BN (F-43m), interstitial W, neutral by DFT (PBEsol) (remark: from a small supercell, whose images affect the defect strongly) -> nearest-neighbor W–N distance 2.04 Å, radial force constant of the shortest W–N pair 21.5 eV/Å², distance from W to each of its 2nd to 3rd closest N neighbors 2.04 Å, W–N stretching force constant for the 2nd to 3rd nearest N atoms 19.4 eV/Å², tungsten–nitrogen separation for the 4th to 6th closest neighbouring nitrogen atoms 2.07 Å, radial spring constant between tungsten and the 4th to 6th closest nitrogen atoms 19.3 eV/Å²